tetragonal LiBeAs (lithium beryllium arsenide) (P4/nmm), -3% biaxial strain in the (100) plane / GW (G0W0@PBE) / calculated band gap: 1.34 eV
rhombohedral HgSe2Te3Zn4 (R3m), -2.4% uniaxial strain along [11-20] / PET-OMat-S+D3(BJ) (machine-learned potential) (remark: without LO-TO splitting) / highest zone-center phonon: 217 cm⁻¹
tetragonal Nb-Rh-Al compound NbRh2Al3 (P4/mmm), +2% biaxial strain in the (001) plane, other dimensions held / PET-OMat-S (machine-learned potential) / energy relative to the unstrained cell: 13.20 meV/atom / mean in-plane stress, positive in tension: 6.878 GPa
orthorhombic CsZnI3 (cesium zinc iodide) (Cmc2_1), at 1.5 GPa / DFT (r2SCAN) / lattice constant a: 8.300 Å / lattice constant b: 14.06 Å / lattice constant c: 6.779 Å / density: 4.861 g/cm³ / mean distance to the nearest neighbour: 2.841 Å / shortest distance from Zn to its first shell of neighbours: 2.569 Å
tetragonal AlAs4BGa2 (P-42m) / hybrid DFT (HSE06) / calculated band gap: 1.22 eV
AgHS (Aem2), -0.75% biaxial strain in the (100) plane / HSE06+D3 / lowest optical phonon at the zone centre (negative if imaginary): 51.18 cm⁻¹
tetragonal Mg-Pt-Cu compound Mg3PtCu2 (P4/mmm) / DFT-LDA / density of states within about 0.2 eV of the Fermi level: 0.316 states/eV per atom
tetragonal Ti-Nb-Al compound TiNbAl2 (P4/mmm) / DFT (r2SCAN) / lattice constant a: 3.980 Å / lattice constant c: 4.106 Å / density: 4.971 g/cm³ / mean distance to the nearest neighbour: 2.814 Å
cubic Zr-Au-Cu compound ZrAuCu4 (F-43m), -0.8% biaxial strain in the (111) plane / PET-MAD-S 1.6 (machine-learned potential) / volume: 13.6 Å³ per atom
tetragonal SrAgGaN (strontium silver gallium nitride) (P4/nmm) / DFT (PBEsol) / lowest optical phonon at the zone centre (negative if imaginary): 64.55 cm⁻¹ / resistivity from phonons at 300 K (in the basal plane): 18.32 μΩ cm / resistivity from phonons at 300 K (along c): 156.5 μΩ cm / electron-phonon coupling constant λ: 0.405 / electrons' mean free path at 300 K: 11.03 nm
TaVWSi6 (Fmm2) / DFT (r2SCAN) / phonon-limited resistivity at 300 K: 13.5 μΩ cm
tetragonal BiI2LuO2 (P4mm) / optB88-vdW (remark: without LO-TO splitting) / highest zone-center phonon: 466 cm⁻¹
rhombohedral Hg3MgS2Se2 (R-3m) / hybrid DFT (HSE06) (remark: doubtful: it includes the strain energy of another functional's geometry) / formation energy: -0.40 eV per atom
scheelite-type KO4Tc / DFT (PBEsol) / bulk modulus: 22 GPa
tetragonal NPSc2 (P4/mmm), at 3 GPa / DFT (PBEsol) / density of states within about 0.2 eV of the Fermi level: 0.080 states/eV per atom
orthorhombic BiF6NO2 (Cmmm), at 6 GPa / HSE06+BSE / binding energy of the lowest direct exciton: 2.653 eV / energy of the lowest bright exciton: 3.252 eV / refractive index at 589 nm with excitons: 1.695
cubic Ti-Ta-Cr compound TiTaCr4 (F-43m) / revTPSS / volume: 13.2 Å³ per atom
cubic YInF6 (yttrium indium fluoride) (Fm-3m) / MS-B86bl / formation energy: -3.19 eV per atom
trigonal Mg2Pb2SSe3 (P3m1) / DFT (r2SCAN) / hole mass (harmonic mean over directions): 0.593 m_e
hexagonal ScTiB4 (scandium titanium boride) (P6/mmm), 1 + 1 superlattice / DFT (PBEsol) / resistivity times mean free path, ρλ (in the basal plane): 10.57 10⁻¹⁶ Ω m² / resistivity times mean free path, ρλ (along c): 12.36 10⁻¹⁶ Ω m² / Poisson's ratio (Hill average): 0.113 / longitudinal speed of sound in a polycrystal: 11.50 km/s / transverse speed of sound in a polycrystal: 7.595 km/s / elastic Debye temperature: 1187 K; vs measured: Sc0.5Ti0.5B2 (alloy, P6/mmm): Debye temperature = 1060 K (calorimetric)
orthorhombic ZrNb2Si6 (zirconium niobium silicide) (C222) / r2SCAN+rVV10 / formation energy: -0.55 eV per atom
monoclinic As3BeCdSbSn2 (Cm), -3.6% biaxial strain in the (001) plane / HISS / calculated smallest direct gap: 0.792 eV / energy relative to the unstrained cell: 23.07 meV/atom / mean in-plane stress, positive in tension: -4.106 GPa
rhombohedral Ba3Sc4O9 (barium scandium oxide) (R-3) / DFT (r2SCAN) / lattice constant a: 5.791 Å / lattice constant c: 23.81 Å / density: 5.302 g/cm³ / mean distance to the nearest neighbour: 2.195 Å / shortest distance from Sc to its first shell of neighbours: 2.065 Å / longest distance from Sc to its first shell of neighbours: 2.244 Å
monoclinic Sr2LaTaO6 (strontium lanthanum tantalum oxide) (C2/m) / DFT (PBEsol) / volume: 15.0 Å³ per atom
monoclinic Na3SSe3Ta (Cm) / HSEsol / calculated band gap: 3.12 eV
orthorhombic ClGeH3 (Cmc2_1), at 1.5 GPa / rVV10 (remark: without LO-TO splitting) / highest zone-center phonon: 2165 cm⁻¹
Ti2ZnN (R-3m) / DFT (r2SCAN) / resistivity times mean free path, ρλ (in the basal plane): 11.39 10⁻¹⁶ Ω m² / resistivity times mean free path, ρλ (along c): 15.39 10⁻¹⁶ Ω m²
tetragonal Ti-Ni-Pt compound Ti2NiPt (P4mm) / DFT (PBEsol) (remark: without LO-TO splitting) / highest zone-center phonon: 272 cm⁻¹
rhombohedral Mg2AlGa3O8 (magnesium aluminum gallium oxide) (R-3m) / HISS / calculated smallest direct gap: 6.435 eV
trigonal AsGa2P (P3m1), -1% biaxial strain in the (0001) plane / DFT (r2SCAN) / strain normal to the (0001) plane: 0.355 %
trigonal InGaTe (indium gallium telluride) (P3m1), -1% uniaxial strain along [0001] / PET-OMAD-S (machine-learned potential) / lowest optical phonon at the zone centre (negative if imaginary): 72.03 cm⁻¹
tetragonal V2Se (vanadium selenide) (P4/nmm) / HSE06+D3(BJ) / density of states within about 0.2 eV of the Fermi level: 0.436 states/eV per atom